DFT results

[DFT (PBEsol)] calcium iridium silicide CaIrSi (P4/nmm, No. 129), (001)-oriented surface: E_surf = 0.54 J/m^2
[hybrid DFT (HSE06)] La15MoO16Se4S8 (Pmm2, No. 25): computed bandgap = 2.19 eV